First-principles data

Within GGA-PBEsol, a (100)-oriented surface of Sr₂Ti₂Bi₂OF₂ in I4/mmm (8.1 Å film) is found to have a mean density of states in a window of roughly ±0.2 eV centred on EF of 0.481 states/eV per atom. Within v2-sregTM, Ir₃Ni₇ in C2/m is found to have a mean density of states in a window of roughly ±0.2 eV centred on EF of 1.697 states/eV per atom. A (110)-oriented surface of Fe₃Pd₅ in P4/mmm (5.7 Å film) was studied in HSEsol, where its mean density of states in a window of roughly ±0.2 eV centred on EF equals 0.331 states/eV per atom and its maximum site-projected spin moment equals 3.557 μ_B. The (110) surface of Co2NiCu2 in I4mm (3.5 Å film) was studied in HISS (remark: doubtful: the cells may be in different spin or electronic states, so their differences needn't come from the stated change), where its mean density of states in a window of roughly ±0.2 eV centred on EF equals 0.199 states/eV per atom, its DOS spin polarization near EF equals 21.33 % and its maximum site-projected spin moment equals 1.961 μ_B.